Simulation summary

RPBE run on Pd at the coincidence interface between Cu(111) and bcc Ta(110), area per solute 0.78 nm², surface cell ratio 14:10, relative rotation 10.2°, residual Ta strain 3.1% / -2.7% (remark: not checked against measurements; an idealized interface, with no sites tried inside the Ta) finished: ΔE_seg for the most stable segregation site, bulk Cu substitutional reference (negative = attractive) = -0.42 eV
scalar-relativistic r2SCAN run on isolated Cl⁰–Au⁰ atom pair, lowest electronic state found, interaction energy divided by the bare nuclear Coulomb repulsion (remark: not checked against measurements) finished: V(r)/[Z₁Z₂e²/(4πε₀r)] at a separation of 0.7 Å = 0.0225, V(r)/[Z₁Z₂e²/(4πε₀r)] at a separation of 0.8 Å = 0.0154, V(r)/[Z₁Z₂e²/(4πε₀r)] at a separation of 0.9 Å = 0.0105, V(r)/[Z₁Z₂e²/(4πε₀r)] at a separation of 1 Å = 0.00715, V(r)/[Z₁Z₂e²/(4πε₀r)] at a separation of 1.1 Å = 0.00491, V(r)/[Z₁Z₂e²/(4πε₀r)] at a separation of 1.2 Å = 0.00336